Simulation summary

[HSE06] 4H-silicon carbide, gallium-sulfur pair (Ga_Si–S_C), 4H polytype, charge 0, spin 1/2, on the hexagonal site of C and the hexagonal site of Si, about C1 symmetry, nucleus: C with 4 Si at 1.88 to 1.89 Å, 3.56 Å from the atom with the most spin (remark: may not be the lowest state of this charge; the cell is far too small for this state; sensitive to the k-mesh): ¹³C hyperfine tensor eigenvalue with the smallest absolute value = 33.6 MHz, intermediate-magnitude principal value of the ¹³C hyperfine tensor = 34.0 MHz, ¹³C hyperfine principal value Azz (largest in magnitude) = 34.3 MHz, part of the ¹³C hyperfine constant a_iso due to core-electron spin polarization = 1.13 MHz
[HSE06] monoclinic hafnia, carbon-niobium pair (C_O–Nb_Hf), charge +2, spin 1/2, on the O site with 3 Hf at a mean 2.08 Å, about C1 symmetry, nucleus: C with 1 O at 1.40 Å, 1 Nb at 2.02 Å and 1 Hf at 2.30 Å, part of the defect and with the most spin: ¹³C hyperfine tensor eigenvalue with the smallest absolute value = 17.9 MHz, intermediate-magnitude principal value of the ¹³C hyperfine tensor = 28.3 MHz, ¹³C hyperfine principal value Azz (largest in magnitude) = 197 MHz, part of the ¹³C hyperfine constant a_iso due to core-electron spin polarization = -68.2 MHz
[HSE06] α-quartz silicon dioxide, carbon-zirconium pair (C_Si–Zr_Si), charge -1, spin 1/2, about C1 symmetry, nucleus: C with 3 O at 1.31 to 1.38 Å, part of the defect and with the most spin (remark: a lower, rearranged state exists): ¹³C hyperfine tensor eigenvalue with the smallest absolute value = 358 MHz, intermediate-magnitude principal value of the ¹³C hyperfine tensor = 358 MHz, ¹³C hyperfine principal value Azz (largest in magnitude) = 566 MHz, part of the ¹³C hyperfine constant a_iso due to core-electron spin polarization = -71.0 MHz